First-principles data

Ag3Rh4O8 (R-3m) | r²SCAN | mass density 7.06 g/cm3 | signed distance to the hull of all other phases (positive above) 53 meV/atom | E_coh 4.25 eV atom⁻¹ | DOS at E_F 0.05 per eV per atom
Si3O4F4 (I-42d) | r²SCAN | mass density 2.06 g/cm3 | signed distance to the hull of all other phases (positive above) 15 meV/atom | E_coh 5.80 eV atom⁻¹
Lu2ThO4F2 (P-3m1) | r²SCAN | mass density 9.53 g/cm3 | signed distance to the hull of all other phases (positive above) 43 meV/atom | E_coh 7.20 eV atom⁻¹
Al17Mo4S32 (P-4m2) | r²SCAN | mass density 3.19 g/cm3 | signed distance to the hull of all other phases (positive above) -8 meV/atom | E_coh 4.55 eV atom⁻¹
pseudowollastonite-type SrGeO3 (C2/c) | r²SCAN | mass density 4.33 g/cm3 | signed distance to the hull of all other phases (positive above) -35 meV/atom | E_coh 5.36 eV atom⁻¹; vs observed: SrGeO3 (triclinic, P-1): density = 4.47 g/cm³ (direct density measurement)
K2TiSe3 (Cmc2_1) | GGA-PBE | mass density 3.22 g/cm3 | E_coh 3.73 eV atom⁻¹
Sr2NbN3 (Cmc2_1) | r²SCAN | mass density 4.57 g/cm3 | signed distance to the hull of all other phases (positive above) -200 meV/atom | E_coh 5.35 eV atom⁻¹
GdPdHg (P-62m) | GGA-PBE | mass density 11.46 g/cm3 | signed distance to the hull of all other phases (positive above) -28 meV/atom | E_coh 3.24 eV atom⁻¹ | DOS at E_F 0.90 per eV per atom
Cs2KIrF6 (Fm-3m) | r²SCAN | mass density 5.39 g/cm3 | signed distance to the hull of all other phases (positive above) -31 meV/atom | E_coh 4.02 eV atom⁻¹
CsCdTl3 (I4mm) | r²SCAN | mass density 8.01 g/cm3 | E_coh 1.70 eV atom⁻¹ | DOS at E_F 0.64 per eV per atom
Ra2BaUO6 (Fm-3m) | r²SCAN | mass density 7.84 g/cm3 | signed distance to the hull of all other phases (positive above) 64 meV/atom | E_coh 5.90 eV atom⁻¹
LaCo3NiB4 (P2) | GGA-PBE | mass density 7.14 g/cm3 | signed distance to the hull of all other phases (positive above) 26 meV/atom | E_coh 5.88 eV atom⁻¹ | DOS at E_F 0.65 per eV per atom
Ta2Al (Cmmm) | GGA-PBE | mass density 12.50 g/cm3 | signed distance to the hull of all other phases (positive above) 25 meV/atom | E_coh 6.79 eV atom⁻¹ | DOS at E_F 0.64 per eV per atom; vs observed: Ta2Al (P42/mnm): density = 12.774 g/cm³ (X-ray)
Li5BiS4 (R-3m) | r2SCAN+D4 | mass density 3.42 g/cm3 | signed distance to the hull of all other phases (positive above) 21 meV/atom
SrTl2 (P6_3/mmc) | r²SCAN | mass density 8.71 g/cm3 | signed distance to the hull of all other phases (positive above) -47 meV/atom | E_coh 2.43 eV atom⁻¹ | DOS at E_F 0.19 per eV per atom
Ni3PtB (Pm-3m) | r²SCAN | mass density 11.53 g/cm3 | E_coh 5.12 eV atom⁻¹ | DOS at E_F 0.84 per eV per atom
Cs2AgF4 (Cmce) | r2SCAN+rVV10 | mass density 5.17 g/cm3 | signed distance to the hull of all other phases (positive above) -5 meV/atom | E_coh 3.55 eV atom⁻¹
Sr2CoO4 (I4/mmm) | r²SCAN | mass density 5.54 g/cm3 | signed distance to the hull of all other phases (positive above) 10 meV/atom | E_coh 5.11 eV atom⁻¹ | DOS at E_F 0.29 per eV per atom
KGaO2 (I-42d) | r²SCAN | mass density 3.88 g/cm3 | signed distance to the hull of all other phases (positive above) -137 meV/atom | E_coh 4.36 eV atom⁻¹; vs observed: KGaO2 (Pbca): density = 3.78 g/cm³
Ca3SiH2 (Pnma) | r²SCAN | mass density 2.06 g/cm3 | signed distance to the hull of all other phases (positive above) 22 meV/atom | E_coh 3.18 eV atom⁻¹
FeScIrO6 (P4_2nm) | r2SCAN+U | mass density 6.48 g/cm3 | signed distance to the hull of all other phases (positive above) 35 meV/atom | DOS at E_F 0.07 per eV per atom
EuMg2Pd (Cmcm) | GGA-PBE | mass density 5.31 g/cm3 | signed distance to the hull of all other phases (positive above) -19 meV/atom | E_coh 2.66 eV atom⁻¹ | DOS at E_F 0.74 per eV per atom
V3C (I-4) | r²SCAN | mass density 6.42 g/cm3 | signed distance to the hull of all other phases (positive above) 101 meV/atom | E_coh 5.73 eV atom⁻¹ | DOS at E_F 0.70 per eV per atom
cubic triniobium tin | r²SCAN | mass density 8.85 g/cm3 | E_coh 5.87 eV atom⁻¹ | DOS at E_F 1.38 per eV per atom; vs observed: density = 8.95 g/cm³ (Cr3Si type)